DFT results

PBEsol predicts that Sc4In2O [I4/mmm] has a lowest optical-branch frequency at the BZ center (negative for an imaginary mode) of 87.02 cm⁻¹.
PBEsol predicts that LaPdSi [I4₁md, no. 109] has a second-order elastic constant C33 of 167.3 GPa, a second-order elastic constant C44 of 27.63 GPa, an isotropic Poisson ratio (VRH) of 0.359, a longitudinal sound speed in the polycrystalline material of 4.573 km s⁻¹, a transverse sound velocity v_t of the polycrystalline aggregate of 2.145 km s⁻¹ and a Debye temperature derived from elastic moduli of 257.8 K.
PBEsol predicts that Cd₃Hg₂ZnS₆ [P3m1, no. 156] has a lowest optical-branch frequency at the BZ center (negative for an imaginary mode) of 21.19 cm⁻¹.
HSE06 predicts that MgAu₅As [P4/mmm, no. 123] has a bulk modulus of 108 GPa.
WC predicts that MnPtNi₂ [C2/m, no. 12] has a net spin moment of 1.18 μ_B/atom.
HSE06 gives Ti₆PtAg [Pm3̄, no. 200] a calculated energy band gap of 0.00 eV.
DSH predicts that Au₂Al₂SSe₃ [C2, no. 5] has a calculated energy band gap of 3.19 eV.
MN15-L predicts that MgCd₃S₄ [P4̄3m, no. 215] (-0.8% equibiaxial strain in (001)) has a calculated smallest valence-to-conduction band gap at the same k-point of 2.293 eV.
PET-OMat-S+D3(BJ) (machine-learned potential) predicts that GaAl₃AsSb₃ [R3m, no. 160] has a formation energy per atom of -0.13 eV per atom.
LDA gives SrInF₆ [Fm3̄m, no. 225] a density of electronic states g(E) within roughly 0.2 eV on either side of the Fermi level of 2.066 states/eV per atom, a G_VRH of 12.02 GPa, a Young's modulus (Voigt–Reuss–Hill average) of 33.40 GPa, a second-order elastic constant C11 of 125.1 GPa, a second-order elastic constant C12 of 13.25 GPa and a second-order elastic constant C44 of 0.74 GPa.
r2SCAN gives Zr₂Co [I4/mcm, no. 140] a lowest optical-branch frequency at the BZ center (negative for an imaginary mode) of 86.06 cm⁻¹.
LDA predicts that Mg₂Sb₂S₄BrCl [Cm, no. 8] has a volume of 21.4 Å^3/atom.